cyclo[C(CH3)CH2CH2CH2CH] adsorbed on Hf/N-terminated HfN(100)
functional: RPBE//rev-vdW-DF2
remark: the same calculation in rev-vdW-DF2 missed its lab check
adsorption energy E_ads (negative = bound): 0.14 eV
reaction energy of formation from gaseous CH4 and gaseous H2: 6.11 eV

Cl* on H-precovered, Ni/Si-terminated NiSi(111) (2.6 H/nm²), 1.16 nm² cell
functional: r2SCAN+rVV10//rev-vdW-DF2
remark: the same calculation in rev-vdW-DF2 missed its lab check on clean surfaces; the layer rearranges into a higher form than its reference, and a lower one may exist
adsorption energy E_ads (negative = bound): -3.58 eV
coverage-induced change in adsorption energy from the clean surface (positive if weaker): 0.40 eV

atomic I adsorbed on Ru(0001) precovered with 2.9 tmm per nm², 1.02 nm² cell, tmm: trimethylenemethane
functional: RPBE//rev-vdW-DF2
remark: the same calculation in rev-vdW-DF2 missed its lab check on clean surfaces
adsorption energy E_ads (negative = bound): -1.94 eV
coverage-induced change in adsorption energy from the clean surface (positive if weaker): 1.04 eV

ZrCl4 adsorbed on bare Cu(110), coverage 0.93 per nm², intact
functional: vdW-DF2
remark: the same calculation in r2SCAN+rVV10 missed its lab check
adsorption energy (negative if bound): -0.87 eV

Ir(acac)(CO)2 adsorbed on Ir(211) precovered with 5.5 H per nm², 1.82 nm² cell, acac: acetylacetonate
functional: optB88-vdW//rev-vdW-DF2
remark: the same calculation in rev-vdW-DF2 missed its lab check on clean surfaces; an adsorbed state may be short-lived
adsorption energy E_ads (negative = bound): -2.71 eV
coverage-induced change in adsorption energy from the clean surface (positive if weaker): 1.53 eV

SiH4 on Si-terminated CoSi2(111) with 0.7 iPr-DAD nm⁻² preadsorbed, 1.49 nm² cell, iPr-dad: 1,4-diisopropyl-1,4-diazabutadiene
functional: optB88-vdW//rev-vdW-DF2
remark: the same calculation in rev-vdW-DF2 missed its lab check on clean surfaces
adsorption energy E_ads (negative = bound): -0.34 eV

ZrCl4/β-Si3N4(10-10) with 4.5 NH2 and 4.5 NH per nm², coverage 0.76 per nm², intact
functional: ωB97M-V//r2SCAN+rVV10
remark: not checked against measurements
adsorption energy (negative if bound): -2.22 eV

cyclo[C(CH3)(SiH3)CHCHCHCH] adsorbed on Si-terminated HfSi(210) (axes b < c < a)
functional: rev-vdW-DF2
remark: this method missed its lab check
adsorption energy E_ads (negative = bound): -1.98 eV
formation energy E_f with respect to gaseous CH4, SiH4 and H2: 4.62 eV

SiCl4* on Si-terminated Mo3Si(110) precovered with 5.9 Si*/nm², 1.35 nm² cell
functional: optB88-vdW//rev-vdW-DF2
remark: the same calculation in rev-vdW-DF2 missed its lab check on clean surfaces
adsorption energy E_ads (negative = bound): -0.53 eV
coverage-induced change in adsorption energy from the clean surface (positive if weaker): 0.01 eV

ClF3/Pt(111), clean surface, coverage 0.94 per nm², intact
functional: r2SCAN+rVV10
remark: this method missed its lab check; at best metastable, as a reacted form is lower in r2SCAN+rVV10
adsorption energy (negative if bound): -0.45 eV

COS adsorbed on H-terminated Si(111), with one H on each top Si atom, coverage 0.87 per nm², intact
functional: RPBE-D3//r2SCAN+rVV10
remark: not checked against measurements
adsorption energy (negative if bound): -0.17 eV

SiH2Cl2 on α-Al2O3(0001) chlorinated to 5.1 terminal Cl per nm², with 5.1 bridging OH per nm², coverage 0.73 per nm², intact
functional: RPBE-D3//r2SCAN+rVV10
remark: not checked against measurements
adsorption energy (negative if bound): -0.20 eV